Calculated properties

Calculations on gaseous ZnI2 (name: zinc diiodide) with PBE0-D3(BJ)//ωB97X-D3(BJ) yield an IE_v of 9.37 eV. With PBE0-D3(BJ)//ωB97X-D3(BJ), we obtain for gaseous NiHBr (name: bromohydridonickel) (remark: the singlet is spin-contaminated, so the true gap may differ much) an electronic energy difference (singlet minus triplet) of 0.52 eV.